Calculated properties

Within PET-OMAD-S (machine-learned potential), CdYLa2 (space group P4/mmm) (remark: without LO-TO splitting) is found to have a highest Γ-point phonon frequency of 127 1/cm.
CaCsCO3F (space group P-6m2) (on the lattice of CsSrCO3F) was studied in r2SCAN meta-GGA (remark: without LO-TO splitting), where its highest Γ-point phonon frequency equals 1444 1/cm.
CoAuCu (space group P3m1) (+1% biaxial strain in the (11-20) plane) was studied in MACE-MPA-0 (machine-learned potential) (remark: without LO-TO splitting), where its highest Γ-point phonon frequency equals 212 1/cm.
SnSi4C5 (space group I-4m2) was studied in PET-MAD-S 1.6+D3(BJ) (machine-learned potential) (remark: without LO-TO splitting), where its highest Γ-point phonon frequency equals 880 1/cm.
Within HSE06 hybrid DFT, PbCd4Se5 (space group I-4) (remark: without LO-TO splitting) is found to have a highest Γ-point phonon frequency of 179 1/cm.
Within DFT (PBEsol), ZnRb2O2 (space group Ibam) (remark: without LO-TO splitting) is found to have a highest Γ-point phonon frequency of 464 1/cm.
NbCaB4 (space group P6/mmm) was studied in DFT (PBEsol) (remark: without LO-TO splitting), where its highest Γ-point phonon frequency equals 798 1/cm.
Within PET-OMat-S (machine-learned potential), In5GaP5As (space group P3m1) (-2% biaxial strain in the (11-20) plane) (remark: without LO-TO splitting) is found to have a highest Γ-point phonon frequency of 352 1/cm.